{"compound": "trigonal MnPt₂Ni₉ (0001) surface", "space_group": "P-3m1, #164", "system": "6.2 Å thick", "method": "PBEsol", "remark": "doubtful", "near-EF spin polarization [%]": -57.07}
{"compound": "MnCu2In", "space_group": "Fm-3m", "system": "(110) surface, 8.6 Å film", "method": "AM05", "remark": "doubtful", "near-EF spin polarization [%]": -20.63}
{"compound": "tetragonal FePdP", "space_group": "P4/nmm, #129", "system": "antimony-for-phosphorus substitution, 1 in every 8 substituted", "method": "HSE06", "near-EF spin polarization [%]": 7.83, "total spin magnetic moment of the cell [Bohr magnetons]": 16.36, "maximum local spin moment [Bohr magnetons]": 2.697}
{"compound": "Ni8N", "space_group": "Fm-3m", "system": "(111) surface, 4.1 Å film", "method": "r²SCAN+rVV10", "remark": "doubtful", "near-EF spin polarization [%]": -31.58, "maximum local spin moment [Bohr magnetons]": 1.010}
{"compound": "tetragonal Hf₂FeCu (110) surface", "space_group": "P4/mmm, #123", "system": "6.6 Å thick", "method": "HSE12", "near-EF spin polarization [%]": -11.52, "maximum local spin moment [Bohr magnetons]": 2.425}
{"compound": "orthorhombic CePdIn₄", "space_group": "Cmcm, #63", "method": "PBEsol", "remark": "doubtful: differences from other cells or methods may come from unequal k-meshes, smearings or other settings", "near-EF spin polarization [%]": 55.58}
{"compound": "Ni3Sn-type Ni₃In", "system": "silver-for-nickel substitution, dopant: Ag, 5.56%", "method": "PBEsol", "remark": "doubtful", "near-EF spin polarization [%]": -11.84, "total spin magnetic moment of the cell [Bohr magnetons]": 1.724}
{"compound": "tetragonal VPd₅Au₂", "space_group": "I4/mmm, #139", "system": "neutral interstitial hydrogen atom, 32-atom simulation cell", "method": "r2SCAN", "near-EF spin polarization [%]": 39.12, "total spin magnetic moment of the cell [Bohr magnetons]": 6.813, "maximum local spin moment [Bohr magnetons]": 1.750}